DFT results

(010) AlGaO₃ surface (#9), film 11.2 angstroms in thickness | PBEsol | ionisation energy: 7.2 eV
AlCuAsI (#24) | PET-OMAD-S+D3(BJ) (machine-learned potential) | VRH shear modulus G: 21.29 GPa | E_VRH: 56.69 GPa
rock-salt GaAs (Fm-3m) | r2SCAN+D3(BJ) | theoretical energy band gap: 0.0 eV [experiment: GaAs (phase not stated): band gap = 1.5 eV (onset of fitted square-root DOS curve after zero-loss subtraction, EELS)]
rutile SnO2 (P42/mnm), neutral O vacancy, 24-atom cell, Sn-rich | PET-OMat-S+D3(BJ) (machine-learned potential) | formation enthalpy: 1.6 eV
KO3Br (R3m) | GW (G₀W₀@PBE) | theoretical energy band gap: 6.3 eV
Ge3STe2 (Cm), (010) surface, 8.1 Å film | HSE06@PBE | theoretical E_g (direct): 1.193 eV
MoTiS₄ (#8) | PBE+D3(BJ) | avg. interlayer spacing: 5.755 Å
(010) NbTaAsP surface (#44), film 5.1 angstroms in thickness | PET-OMat-S (machine-learned potential) | surface formation energy: 2.4 J m-2